First-principles data

compound & space group & method & magnetic polarization J [T] & DOS spin polarization at E$_{F}$ [%] \\
\hline
W$_{3}$O$_{13}$P$_{2}$ & No. 11 & r2SCAN+U & 0.039 & 44 \\